Calculated properties

We ran HSE on Cs3VTe4 (space group I-43m) and found that its density is 4.109 g/cm³, its mean distance to the nearest neighbour is 2.964 Å, its lattice constant a is 9.190 Å and its mean distance from the Cs site to its 4 nearest neighbours is 3.755 Å.
When CaPt2AlSn (space group P4/nmm) (-1% uniaxial strain along [110]) is calculated with r²SCAN, the volume is 20 Å³ per atom.
When tetragonal Cd$_4$MgLi$_3$ (space group P$\bar{4}$m2) is calculated with r²SCAN, the density of states within about 0.2 eV of the Fermi level is 0.262 states/eV per atom.
We ran GGA-PBEsol on Al4PAsSb2 (space group Amm2) (at 1 GPa) and found that its elastic Debye temperature is 341.7 K.
We ran r²SCAN on cubic Ag$_9$NTe$_3$ (space group Pm$\bar{3}$m) and found that its bulk modulus is 68 GPa.
When tetragonal PtCo$_3$N (space group P$\bar{4}$m2) is calculated with GGA-PBEsol (remark: not the ground state), the density of states within about 0.4 eV of the Fermi level is 1.648 states/eV per atom, the largest spin moment on one atom is 1.057 μB, the orbital moment of the most magnetic element is 0.033 μB and the highest zone-centre vibration of the computed cell is 539.4 cm⁻¹.
When SrHfN2O8 (space group P-3) is calculated with MGGAC, the computed smallest direct gap is 4.679 eV.
When orthorhombic SnHg$_2$SiAs$_4$ (space group Ama2) is calculated with GGA-PBEsol, the volume is 26 Å³ per atom.